{"formula": "HfO₂/Si(001) stack", "case": "Si atom (bonded to 2 O at 1.61 to 1.76 Å and 2 Si at 2.33 to 2.35 Å; 2.4 Å from the defect's centre; 0.5 Å into the Si from the interface) at an O vacancy with added H (charge +3; 0.5 Å into the amorphous HfO2 from the interface) in a stack", "xc": "PBEsol ΔSCF on HSE06 geometries", "remark": "atoms' shifts narrowly missed their lab check; one small model of the interface; includes a wider rearrangement of the stack; atoms move off their sites; the passivant doesn't stay bonded at the defect; the frozen core made Si's shifts 12% too large in test molecules", "defect-induced shift in the Si 2p binding energy of the same atom [eV]": 0.17, "initial-state contribution to the Si 2p core-level shift relative to the same atom without the defect [eV]": 0.12, "final-state (screening) contribution to the Si 2p binding energy shift relative to the same atom in the defect-free structure [eV]": 0.05}
{"formula": "SiO₂ on strained Si₀.₇₅Ge₀.₂₅(110) lattice-matched in plane to Si", "case": "Si atom (bonded to 4 O at 1.59 to 1.63 Å; bonded to the added O; 4.3 Å into the amorphous SiO2 from the interface) at a Si dangling bond (backed by three O) with added OH (charge 0; 4.5 Å into the amorphous SiO2 from the interface) in a stack", "xc": "HSE06 ΔSCF", "remark": "atoms' shifts narrowly missed their lab check; one small model of the interface; the frozen core made Si's shifts 12% too large in test molecules; includes this model's interface dipole", "Si 2p binding energy shift referenced to the average in the interior of defect-free Si₀.₇₅Ge₀.₂₅ [eV]": 3.37}
{"formula": "Al2O3 on Si(001)", "case": "Si atom (bonded to 1 H at 1.54 Å, 1 O at 1.70 Å and 2 Si at 2.31 to 2.35 Å; bonded to the added H; 0.7 Å into the Si from the interface) at interstitial H (charge -1; 0.9 Å into the Si from the interface) in a stack", "xc": "HSE06 ΔSCF", "remark": "atoms' shifts narrowly missed their lab check; one small model of the interface; the frozen core made Si's shifts 12% too large in test molecules", "Si 2p core-level binding-energy shift ΔEB from the average peak position inside the pristine silicon [eV]": 0.88}
{"formula": "4H-SiC", "sg": "P6₃mc, No. 186", "case": "Si antisite on the C site complexed with a vanadium dopant on a Si site, 4H polytype, charge +3, on the C site with 4 Si at 1.88 to 1.90 Å, atom: Si with 3 C at 1.83 to 1.94 Å and 1 V at 2.33 Å, 2.0 Å from the defect", "xc": "r²SCAN ΔSCF", "remark": "such values missed their lab check; the frozen core may make Si's shifts 10 to 20% too large", "ΔEB(Si 2p) relative to the same site in the perfect lattice [eV]": 0.78, "Si 2p core-level shift with respect to the site-averaged pristine bulk value [eV]": 0.76, "initial-state contribution to the Si 2p core-level shift relative to the same site in the perfect crystal [eV]": 1.15, "screening contribution to the Si 2p binding-energy shift with respect to the corresponding site in the pristine crystal [eV]": -0.37}
{"formula": "Si₄O₅N₂/Si(001) stack", "case": "Si atom (bonded to 3 O at 1.64 to 1.66 Å and 1 Si at 2.48 Å; 1.3 Å from the defect's centre; 4.2 Å into the amorphous Si4O5N2 from the interface) at an O vacancy (charge 0; 4.2 Å into the amorphous Si4O5N2 from the interface) in a stack", "xc": "PBEsol ΔSCF on HSE06 geometries", "remark": "atoms' shifts narrowly missed their lab check; one small model of the interface; the frozen core made Si's shifts 12% too large in test molecules; includes this model's interface dipole", "Si 2p core-level binding-energy shift ΔEB from the average peak position inside the pristine silicon [eV]": 3.17, "initial-state component of the Si 2p binding-energy shift, referenced to the average peak position inside the pristine silicon [eV]": 1.60, "Si 2p BE shift due to core-hole screening, relative to the mean line inside the Si in the absence of the defect [eV]": 1.57}
{"formula": "m-phase HfO₂(001) on an amorphous SiO₂ layer", "case": "Si atom (bonded to 1 H at 1.50 Å and 3 O at 1.61 to 1.63 Å; bonded to the added H; 1.1 Å into the amorphous SiO2 from the interface) at interstitial H (charge -1; 0.5 Å into the amorphous SiO2 from the interface) in a stack", "xc": "HSE06 ΔSCF", "remark": "atoms' shifts narrowly missed their lab check; one small model of the interface; the frozen core made Si's shifts 12% too large in test molecules", "defect-induced shift in the Si 2p binding energy of the same atom [eV]": -0.85}
{"formula": "SiO₂/GaN (polar faces)", "case": "Si atom (bonded to 3 O at 1.58 to 1.60 Å and 1 F at 1.68 Å; bonded to the added F; 2.0 Å into the amorphous SiO2 from the interface at the Ga face (0001) of GaN) at an O vacancy with added F (charge +1; 1.0 Å into the amorphous SiO2 from the interface at the Ga face (0001) of GaN) in a stack", "xc": "r²SCAN ΔSCF on HSE06 geometries", "remark": "atoms' shifts narrowly missed their lab check; one small model of the interface; the frozen core made Si's shifts 12% too large in test molecules", "Si 2p XPS peak shift toward higher binding energy from the average position inside the amorphous SiO₂ before the defect is introduced [eV]": 0.66}
{"formula": "m-HfO₂", "case": "Si-Si pair (SiHf–SiHf), charge -2, atom: Si with 3 O at 1.76 to 1.81 Å, part of the defect", "xc": "HSE06 ΔSCF on r²SCAN geometries", "remark": "such values missed their lab check; the frozen core may make Si's shifts 10 to 20% too large", "Si 2p XPS chemical shift vs. Si on the Hf site (q = 0) [eV]": -3.16}
{"formula": "atomistic model 3 of SiO₂ on the (001) surface of silicon", "case": "Si atom (bonded to 1 H at 1.49 Å and 3 Si at 2.27 to 2.36 Å; bonded to the added H; 2.0 Å into the Si from the interface) at a Si vacancy with added 2 H (charge +2; 2.9 Å into the Si from the interface) in a stack", "xc": "HSE06 ΔSCF", "remark": "atoms' shifts narrowly missed their lab check; one small model of the interface; atoms move off their sites; the frozen core made Si's shifts 12% too large in test molecules", "defect-induced shift in the Si 2p binding energy of the same atom [eV]": 0.18}
{"formula": "Al₂O₃ film on (0001)-oriented 4H-SiC", "case": "Si atom (bonded to 4 C at 1.86 to 1.91 Å; 3.6 Å from the defect's centre; 3.3 Å into the 4H-SiC from the interface at the Si face (0001) of 4H-SiC) at interstitial H (charge -1; 5.2 Å into the 4H-SiC from the interface at the Si face (0001) of 4H-SiC) in a stack", "xc": "HSE06 ΔSCF", "remark": "atoms' shifts narrowly missed their lab check; one small model of the interface; the frozen core made Si's shifts 12% too large in test molecules", "ΔEB(Si 2p) relative to the mean EB inside the 4H-SiC without the defect [eV]": -0.38}
{"formula": "SiO₂-on-Si₃N₄ structure", "case": "Si atom (bonded to 2 O at 1.61 to 1.64 Å, 1 N at 1.70 Å and 1 Si at 2.42 Å; 1.3 Å from the defect's centre; 0.1 Å into the amorphous Si3N4 from the interface) at an O vacancy (charge -1; spin moment 1 μB; 0.3 Å into the amorphous Si3N4 from the interface) in a stack", "xc": "r²SCAN ΔSCF on HSE06 geometries", "remark": "atoms' shifts narrowly missed their lab check; one small model of the interface; the mean of any spin-split line; the carrier is trapped on other atoms nearby; the frozen core made Si's shifts 12% too large in test molecules", "Si 2p XPS peak shift toward higher binding energy from the average position inside the amorphous Si₃N₄ before the defect is introduced [eV]": -0.59}
{"formula": "nitrided 4H-SiC/SiO₂ stack with (0001) and (000-1) interfaces", "case": "Si atom (bonded to 1 F at 1.60 Å and 3 C at 1.88 Å; bonded to the added F; 0.8 Å into the 4H-SiC from the interface at the Si face (0001) of 4H-SiC) at a Si dangling bond (backed by three C) with added F (charge 0; at the interface at the Si face (0001) of 4H-SiC) in a stack", "xc": "HSE06 ΔSCF", "remark": "atoms' shifts narrowly missed their lab check; one small model of the interface; the frozen core made Si's shifts 12% too large in test molecules", "defect-induced shift in the Si 2p binding energy of the same atom [eV]": 0.90}
{"formula": "Si₂N₂O/Si(001) stack", "case": "Si atom (bonded to 3 O at 1.63 to 1.66 Å and 1 Si at 2.47 Å; 1.4 Å from the defect's centre; 1.3 Å into the amorphous Si2N2O from the interface) at an O vacancy (charge 0; 0.1 Å into the Si from the interface) in a stack", "xc": "HSE06 ΔSCF", "remark": "atoms' shifts narrowly missed their lab check; one small model of the interface; the frozen core made Si's shifts 12% too large in test molecules; includes this model's interface dipole", "Si 2p core-level binding-energy shift ΔEB from the average peak position inside the pristine silicon [eV]": 2.95}
{"formula": "zinc-blende AlAs", "sg": "F-43m", "case": "Si on Al's site next to Si on Al's site, charge 0, atom: Si with 4 As at 2.34 to 2.41 Å, part of the defect", "xc": "HSE06 ΔSCF on r²SCAN geometries", "remark": "such values missed their lab check; one k-point can split like atoms by about 0.3 eV; the frozen core may make Si's shifts 10 to 20% too large", "Si 2p XPS chemical shift vs. Si on the Al site (q = +1) [eV]": -0.53}
{"formula": "HfO₂/SiO₂/Si(001)", "case": "Si atom (bonded to 1 O at 1.67 Å, 1 N at 1.71 Å and 2 Si at 2.30 to 2.32 Å; bonded to the added N; 0.7 Å into the Si from the Si/SiO2 interface at the channel's upper face) at a Si dangling bond (backed by two Si and one O) with added NH2 (charge 0; 0.2 Å into the amorphous SiO2 from the Si/SiO2 interface at the channel's upper face) in a stack", "xc": "r²SCAN ΔSCF on HSE06 geometries", "remark": "atoms' shifts narrowly missed their lab check; one small model of the interface; the frozen core made Si's shifts 12% too large in test molecules", "Si 2p core-level binding-energy shift ΔEB from the average peak position inside the pristine silicon [eV]": 1.14}
{"formula": "a-SiO₂ on monolayer MoS₂", "case": "Si atom (bonded to 3 O at 1.62 to 1.66 Å and 1 Si at 2.35 Å; 1.6 Å from the defect's centre; 3.1 Å into the amorphous SiO2 from the interface) at an O vacancy (charge 0; 1.8 Å into the amorphous SiO2 from the interface) in a stack", "xc": "r²SCAN ΔSCF on HSE06+D3(BJ) geometries", "remark": "atoms' shifts narrowly missed their lab check; one small model of the interface; the frozen core made Si's shifts 12% too large in test molecules", "Si 2p XPS peak shift toward higher binding energy from the average position inside the amorphous SiO₂ before the defect is introduced [eV]": -0.89}
{"formula": "bixbyite Y₂O₃", "case": "N-Si pair (NO–SiY), charge +2, on the Y site with 6 O at 2.25 to 2.33 Å, atom: Si with 3 O at 1.67 to 1.68 Å and 1 N at 1.74 Å, part of the defect", "xc": "PBEsol ΔSCF on r²SCAN geometries", "remark": "such values missed their lab check; the frozen core may make Si's shifts 10 to 20% too large", "Si 2p XPS chemical shift vs. Si on the Y site (q = +1) [eV]": -0.10}
{"formula": "Hf₀.₅Zr₀.₅O₂/SiO₂/Si(001)", "case": "Si atom (bonded to 3 O at 1.62 to 1.65 Å and 1 Si at 2.42 Å; 1.6 Å from the defect's centre; 2.6 Å into the amorphous SiO2 from the Si/SiO2 interface at the channel's lower face) at an O vacancy (charge 0; 2.3 Å into the amorphous SiO2 from the SiO2/Hf0.5Zr0.5O2 interface nearest the channel's lower face) in a stack", "xc": "HSE06 ΔSCF", "remark": "atoms' shifts narrowly missed their lab check; one small model of the interface; includes a wider rearrangement of the stack; the frozen core made Si's shifts 12% too large in test molecules", "defect-induced shift in the Si 2p binding energy of the same atom [eV]": -0.94}
{"formula": "Si3N4 on the polar faces of GaN", "case": "Si atom (bonded to 4 N at 1.70 to 1.80 Å; 1.8 Å from the defect's centre; 2.6 Å into the amorphous Si3N4 from the interface at the Ga face (0001) of GaN) at an N dangling bond (backed by two Si) (charge -1; 3.2 Å into the amorphous Si3N4 from the interface at the Ga face (0001) of GaN) in a stack", "xc": "PBEsol ΔSCF on HSE06 geometries", "remark": "atoms' shifts narrowly missed their lab check; one small model of the interface; the defect has rebonded away from its first site; the frozen core made Si's shifts 12% too large in test molecules", "Si 2p XPS peak shift toward higher binding energy from the average position inside the amorphous Si₃N₄ before the defect is introduced [eV]": -0.62, "initial-state (IS) core-level shift ΔEIS of Si 2p, with the mean binding energy inside the defect-free amorphous Si₃N₄ taken as zero [eV]": -0.59, "screening contribution to the Si 2p binding-energy shift with respect to the average inside the a-Si₃N₄ without the defect [eV]": -0.03}
{"formula": "HfO₂/SiO₂/Si₀.₇₅Ge₀.₂₅(001) (channel strained to Si)", "case": "Si atom (bonded to 1 F at 1.63 Å, 1 O at 1.65 Å, 1 Si at 2.35 Å and 1 Ge at 2.43 Å; bonded to the added F; 0.3 Å into the Si0.75Ge0.25 from the Si0.75Ge0.25/SiO2 interface at the channel's upper face) at an O vacancy with added 2 F (charge 0; 0.2 Å into the Si0.75Ge0.25 from the Si0.75Ge0.25/SiO2 interface at the channel's upper face) in a stack", "xc": "HSE06 ΔSCF", "remark": "atoms' shifts narrowly missed their lab check; one small model of the interface; the alloy is an ordered stand-in; the frozen core made Si's shifts 12% too large in test molecules", "defect-induced shift in the Si 2p binding energy of the same atom [eV]": 0.27}